Crystal & Symmetry & Method & Result & measured \\
\hline
InAlGa2P2Bi2 & Amm2 & PET-OMat-S (machine-learned potential) & arithmetic mean of the Voigt and Reuss shear moduli 24.35 GPa; polycrystalline Young's modulus (Hill) 62.39 GPa; maximum zone-centre phonon frequency ω$_{max}$ of the modelled cell 337.7 cm-1; ΔE$_{mix}$ vs. Amm2 InGa$_{3}$P$_{2}$Bi$_{2}$ and Amm2 InAl$_{3}$P$_{2}$Bi$_{2}$ 2.145 meV per atom; ν$_{VRH}$ 0.281; polycrystalline longitudinal elastic wave velocity v$_{l}$ 3.775 km/s & - \\
tetragonal Sc$_{2}$NbGaC & P4/mmm, no. 123 & PET-OMat-S (machine-learned potential) & arithmetic mean of the Voigt and Reuss shear moduli 78.74 GPa; polycrystalline Young's modulus (Hill) 193.8 GPa; elastic modulus C$_{11}$ 224.9 GPa; elastic modulus C$_{12}$ 39.40 GPa; elastic modulus C$_{13}$ 61.74 GPa; elastic modulus C$_{33}$ 324.9 GPa & - \\
orthorhombic Ta$_{2}$Nb$_{3}$ & Fmmm, no. 69 & MACE-MPA-0 (machine-learned potential) & arithmetic mean of the Voigt and Reuss shear moduli 12.87 GPa; polycrystalline Young's modulus (Hill) 37.69 GPa; ν$_{VRH}$ 0.465; polycrystalline longitudinal elastic wave velocity v$_{l}$ 4.094 km/s; transverse elastic wave velocity in the polycrystal 1.053 km/s; Debye temperature from elastic constants 135.7 K & Nb0.6Ta0.4 (alloy, Im-3m): Debye temperature 260 K \\
trigonal Cd$_{2}$HgZnS$_{4}$ & P3m1, no. 156 & MACE-MPA-0 (machine-learned potential) & arithmetic mean of the Voigt and Reuss shear moduli 16.88 GPa; polycrystalline Young's modulus (Hill) 45.73 GPa; elastic modulus C$_{11}$ 74.43 GPa; elastic modulus C$_{12}$ 42.73 GPa; elastic modulus C$_{13}$ 36.08 GPa; elastic modulus C$_{33}$ 95.00 GPa & - \\
Pt3Pd3Ge2Si & Amm2 & MACE-MPA-0 (machine-learned potential) & arithmetic mean of the Voigt and Reuss shear moduli 44.73 GPa; polycrystalline Young's modulus (Hill) 124.4 GPa; ν$_{VRH}$ 0.390; polycrystalline longitudinal elastic wave velocity v$_{l}$ 4.355 km/s; transverse elastic wave velocity in the polycrystal 1.849 km/s; Debye temperature from elastic constants 251.2 K & - \\
rhombohedral Ag$_{8}$SeF$_{6}$ & R$\bar{3}$, no. 148 & SevenNet-0 (machine-learned potential) & arithmetic mean of the Voigt and Reuss shear moduli 12.11 GPa; polycrystalline Young's modulus (Hill) 33.75 GPa; elastic modulus C$_{11}$ 58.70 GPa; elastic modulus C$_{12}$ 38.10 GPa; elastic modulus C$_{13}$ 56.97 GPa; elastic modulus C$_{33}$ 107.1 GPa & - \\
Ca2Os2SiGeC & Cm & PET-OMat-S (machine-learned potential) & arithmetic mean of the Voigt and Reuss shear moduli 55.03 GPa; polycrystalline Young's modulus (Hill) 138.7 GPa; maximum zone-centre phonon frequency ω$_{max}$ of the modelled cell 916.7 cm-1; ΔE$_{mix}$ vs. C2/m Ca$_{2}$Os$_{2}$Ge$_{2}$C and C2/m Ca$_{2}$Os$_{2}$Si$_{2}$C -1.723 meV per atom; ν$_{VRH}$ 0.261; polycrystalline longitudinal elastic wave velocity v$_{l}$ 4.744 km/s & - \\
orthorhombic InGaB$_{2}$N$_{4}$ & Amm2, no. 38 & PET-MAD-S 1.6 (machine-learned potential) & arithmetic mean of the Voigt and Reuss shear moduli 106.8 GPa; polycrystalline Young's modulus (Hill) 277.8 GPa; ν$_{VRH}$ 0.301; polycrystalline longitudinal elastic wave velocity v$_{l}$ 7.974 km/s; transverse elastic wave velocity in the polycrystal 4.253 km/s; Debye temperature from elastic constants 674.6 K & - \\